crystal & system & functional & remark & ⁹¹Zr anisotropic hyperfine coupling constant b (A∥ = a + 2b) [MHz] \\
\hline
monoclinic ZrO$_2$ & Sc$_{Zr}$–Cl$_{O}$ center, charge -1, spin 1/2, on the O site with 3 Zr at a mean 2.09 Å, about C1 symmetry, nucleus: Zr with 7 O at 2.05 to 2.30 Å, 3.29 Å from the atom with the most spin & PBEsol on HSE06 geometries & hardly checked against measurements for such a metal; the orbital term is left out, and may be large; the isotropic part lacks core polarization & -1.11 \\